Computed values

| compound | system | theory | remark | result |
|---|---|---|---|---|
| substitutional Cu on the Al sublattice at the NiAl(110)/bilayer graphene coincidence interface | area per solute 1.04 nm², commensurate at 9:20 surface cells, twist angle of 30°, in-plane strains of 0.8% and -1.2% in the graphene | rev-vdW-DF2 | the same calculation in r2SCAN missed its lab check; an idealized interface, with no sites tried inside the graphene | ΔW_sep per solute atom (Rice-Wang), solute on the NiAl fracture surface, negative for embrittlement -0.01 eV |
| Co occupying Si sites at the coincidence-lattice interface of tetragonal WSi2(110) against Ti-terminated TiN(111) | one solute per 0.71 nm² of interface, lattice-matched at 4:9 surface cells with a 0.2° twist, mismatch strain of 1.2% and 0.4% taken up by TiN | DFT (PBEsol) | the same calculation in r2SCAN missed its lab check; an idealized interface, with no sites tried inside the TiN; the conductor would break within itself first | ΔW_sep per solute atom (Rice-Wang), solute on the WSi2 fracture surface, negative for embrittlement -0.85 eV |
| Cu substituting for Si at the coincidence interface of tetragonal MoSi2(110) with Ta-terminated WC-type TaN(0001) | one solute atom per 0.71 nm², matched at 4:9 surface cells, rotated by 0.1°, TaN strained by 2.8% and 2.5% | r2SCAN meta-GGA | this method missed its lab check; an idealized interface, with no sites tried inside the TaN; the host has moments that may be an artifact; the conductor would break within itself first | ΔW_sep per solute atom (Rice-Wang), solute on the MoSi2 fracture surface, negative for embrittlement 0.12 eV; solute-induced change in the work of separation per unit area, with the solute left on the MoSi2 fracture surface 0.03 J m⁻² |
| substitutional W on the Al sublattice at the Σ7 (321)/[-111] STGB in CsCl-type NiAl | solute concentration at the boundary of 1 atom/0.92 nm² | DFT (PBEsol) | not checked against measurements | Rice-Wang change in cleavage work per impurity atom (negative when embrittling), impurity at its minimum-energy site on either cleaved surface 0.10 eV |
| Ru at the coincidence interface of Cu(111) with two sheets of 2H-MoS2 | one solute per 1.04 nm² of interface, lattice-matched at 19:12 surface cells with a 6.6° twist, mismatch strain of -0.2% and -0.2% taken up by MoS2 | RPBE+D4 | the same calculation in r2SCAN missed its lab check; an idealized interface, with no sites tried inside the MoS2 | Rice-Wang ΔW_sep per solute, solute retained on the cleaved Cu surface (< 0 embrittling) 0.83 eV |
| W at the Σ7 (321)[-111] symmetric tilt grain boundary in fcc Ir | one solute atom per 0.83 nm² | RPBE | only its sign in r2SCAN was checked against measurements | Rice-Wang change in cleavage work per impurity atom (negative when embrittling), impurity at its minimum-energy site on either cleaved surface -0.25 eV |
| Mg at the coincidence interface of Cu(111) with C-terminated 3C-SiC(-1-1-1) | one solute atom per 0.72 nm², matched at 13:9 surface cells, rotated by 13.9°, SiC strained by -1.4% and -1.4% | r2SCAN meta-GGA | this method missed its lab check; an idealized interface, with no sites tried inside the SiC | Rice-Wang ΔW_sep per solute, solute retained on the cleaved Cu surface (< 0 embrittling) 0.46 eV; ΔW_sep (solute on the Cu fracture surface) 0.10 J m⁻² |
| Mo→Rh substitution (Mo in place of Rh) at the Σ3 (111)[1-10] symmetric tilt GB in CsCl-structure RhAl | solute concentration at the boundary of 1 atom/0.61 nm² | r2SCAN meta-GGA | not checked against measurements; the fracture surfaces are metastable | Rice-Wang change in cleavage work per impurity atom (negative when embrittling), impurity at its minimum-energy site on either cleaved surface 0.68 eV; W_sep(segregated) − W_sep(clean), solute at the lowest-energy site on either fracture surface 0.18 J m⁻²; surface segregation energy from a substitutional site in bulk RhAl, solute at its most stable site on either fracture surface (negative if bound) 0.07 eV |
| manganese at the coincidence-lattice interface of iridium (111) with the tantalum-terminated (0001) face of WC-type TaN | one solute per 1.02 nm² of interface, lattice-matched at 16:13 surface cells with a 13.9° twist, mismatch strain of 2.7% and 2.7% taken up by TaN | RPBE | the same calculation in r2SCAN missed its lab check; an idealized interface, with no sites tried inside the TaN; the conductor would break within itself first | Rice-Wang ΔW_sep per solute, solute retained on the cleaved Ir surface (< 0 embrittling) -0.01 eV |
| Pd at the (20-21)[1-210] symmetric tilt grain boundary of hcp Ru | solute concentration at the boundary of 1 atom/0.72 nm² | DFT (PBEsol) | only its sign in r2SCAN was checked against measurements | Δ(2γ_int) per solute atom in the Rice-Wang model, solute in the as-cleaved position (negative = embrittling) -0.52 eV |
| Bi at the fcc Cu Σ7 (321)[-111] symmetric tilt GB | solute concentration at the boundary of 1 atom/0.96 nm² | RPBE | only its sign in r2SCAN was checked against measurements | Rice-Wang change in cleavage work per impurity atom (negative when embrittling), impurity at its minimum-energy site on either cleaved surface -1.55 eV |
| Mo substituting for Co at the coincidence interface of Si-terminated CoSi2(111) with Ru(0001) | 0.86 nm² of interface per solute atom, supercell with 7:13 surface cells, rotation angle 5.2°, in-plane strains in Ru of 2% and 2% | r2SCAN meta-GGA | this method missed its lab check; an idealized interface, with no sites tried inside the Ru; the conductor would break within itself first | ΔW_sep per solute atom (Rice-Wang), solute on the CoSi2 fracture surface, negative for embrittlement 0.90 eV; solute-induced change in the work of separation per unit area, with the solute left on the CoSi2 fracture surface 0.17 J m⁻² |
| yttrium at the [1-10] tilt Σ3 (111) symmetric coincidence-site-lattice grain boundary in BCC Mo | solute concentration at the boundary of 1 atom/0.69 nm² | RPBE | only its sign in r2SCAN was checked against measurements | Rice-Wang change in cleavage work per impurity atom (negative when embrittling), impurity at its minimum-energy site on either cleaved surface -1.97 eV |
| Ru on the Co site at the CSL interface between Si-terminated CoSi2(111) and N-terminated TaN(0001) in the WC structure | one solute per 0.86 nm² of interface, lattice-matched at 7:12 surface cells with a 10.9° twist, mismatch strain of -2.2% and -2.2% taken up by TaN | r2SCAN meta-GGA | this method missed its lab check; an idealized interface, with no sites tried inside the TaN; a lower structure may exist; the clean interface may be only metastable; the conductor would break within itself first; the fracture surfaces are metastable | ΔW_sep per solute atom (Rice-Wang), solute on the TaN fracture surface, negative for embrittlement 2.77 eV; solute-induced change in the work of separation per unit area, with the solute left on the TaN fracture surface 0.52 J m⁻² |
| phosphorus segregated at the Cu(001)∥TiN(001) coincidence interface | one solute per 0.83 nm² of interface, lattice-matched at 13:9 surface cells with a 33.7° twist, mismatch strain of 1.5% and 1.5% taken up by TiN | r2SCAN meta-GGA | this method missed its lab check; an idealized interface, with no sites tried inside the TiN | ΔW_sep per solute atom (Rice-Wang), solute on the TiN fracture surface, negative for embrittlement 0.78 eV; solute-induced change in the work of separation per unit area, with the solute left on the TiN fracture surface 0.15 J m⁻² |
| P in place of an interfacial Al atom in the RuAl(110)/Ti(0001) coincidence cell | 1.26 nm² of interface per solute atom, supercell with 10:18 surface cells, rotation angle 5.3°, in-plane strains in Ti of -2.2% and -4.2% | DFT (PBEsol) | the same calculation in r2SCAN missed its lab check; an idealized interface, with no sites tried inside the Ti; the conductor would break within itself first | Rice-Wang ΔW_sep per solute, solute retained on the cleaved Ti surface (< 0 embrittling) 1.80 eV |
| Mg at the coincidence boundary between Ru (0001) and hexagonal wurtzite AlN (000-1) terminated by N | one solute per 0.76 nm² of interface, lattice-matched at 4:3 surface cells with a 30° twist, mismatch strain of 0.5% and 0.5% taken up by AlN | RPBE | the same calculation in r2SCAN missed its lab check; an idealized interface, with no sites tried inside the AlN; includes a transfer of charge that parted faces wouldn't have | ΔW_sep per solute atom (Rice-Wang), solute on the AlN fracture surface, negative for embrittlement -2.49 eV |
| Ni substituting for Al at the Σ3 (111)[1-10] symmetric tilt grain boundary in CsCl-type IrAl | one solute atom per 0.62 nm² | DFT (PBEsol) | not checked against measurements; the fracture surfaces are metastable | Rice-Wang change in cleavage work per impurity atom (negative when embrittling), impurity at its minimum-energy site on either cleaved surface -0.12 eV |
| phosphorus substituted on a Ti site at the CSL interface between C54-type TiSi2(001) and N-terminated TiN(111) | 1.38 nm² per solute atom, 7:19 coincidence of surface unit cells, 4.2° in-plane rotation, strain in TiN of -3.1% and -3.6%, a-axis shortest and c-axis longest | DFT (PBEsol) | the same calculation in r2SCAN missed its lab check; an idealized interface, with no sites tried inside the TiN; the fracture surfaces are metastable; the conductor would break within itself first | ΔW_sep per solute atom (Rice-Wang), solute on the TiSi2 fracture surface, negative for embrittlement -4.64 eV |
| Cu occupying Ru sites at the coincidence-lattice interface of RuAl(110) against Si-terminated SiC(111) of the 3C polytype | one solute per 1.64 nm² of interface, lattice-matched at 13:20 surface cells with a 16.1° twist, mismatch strain of 0.8% and -1.3% taken up by SiC | DFT (PBEsol) | the same calculation in r2SCAN missed its lab check; an idealized interface, with no sites tried inside the SiC; includes a transfer of charge that parted faces wouldn't have | ΔW_sep per solute atom (Rice-Wang), solute on the SiC fracture surface, negative for embrittlement 0.99 eV |
| N segregated at the Σ5 (210)[001] symmetric tilt grain boundary in fcc Au | solute concentration at the boundary of 1 atom/0.76 nm² | r2SCAN meta-GGA | only its sign was checked against measurements | Rice-Wang change in cleavage work per impurity atom (negative when embrittling), impurity at its minimum-energy site on either cleaved surface -0.65 eV; W_sep(segregated) − W_sep(clean), solute at the lowest-energy site on either fracture surface -0.14 J m⁻² |
| Mn substituting for Si at the coincidence interface of C54 TiSi2(001) with Ta-terminated WC-type TaN(0001) | 1.38 nm² per solute atom, 7:19 coincidence of surface unit cells, 4.2° in-plane rotation, strain in TaN of -1.2% and -1.8%, a-axis shortest and c-axis longest | DFT (PBEsol) | the same calculation in r2SCAN missed its lab check; an idealized interface, with no sites tried inside the TaN; may depend strongly on the coverage; the conductor would break within itself first | ΔW_sep per solute atom (Rice-Wang), solute on the TaN fracture surface, negative for embrittlement 1.84 eV |
| Pd at the coincidence interface of Ru(0001) with Ti-terminated TiN(111) | one solute atom per 1.01 nm², matched at 16:13 surface cells, rotated by 13.9°, TiN strained by 0.3% and 0.3% | DFT (PBEsol) | the same calculation in r2SCAN missed its lab check; an idealized interface, with no sites tried inside the TiN; the conductor would break within itself first | ΔW_sep per solute atom (Rice-Wang), solute on the TiN fracture surface, negative for embrittlement -0.47 eV |
| Cl substituting for Si at the coincidence interface of B20 CoSi(001) with two sheets of graphene | one solute atom per 0.77 nm², matched at 4:15 surface cells, rotated by 15°, graphene strained by 0.8% and -3% | rev-vdW-DF2 | the same calculation in r2SCAN missed its lab check; an idealized interface, with no sites tried inside the graphene; the interface was relaxed in a higher electronic state | Rice-Wang strengthening energy per solute atom (negative if embrittling) with the solute on the graphene fracture surface 2.72 eV |